Compound; Space group; Method; Effective mass of electrons [m₀]
trigonal AlAsSiSe; P3m1; r2SCAN+D4; 0.49
tetragonal Ca2SbBr; P4/mmm; r²SCAN; 0.18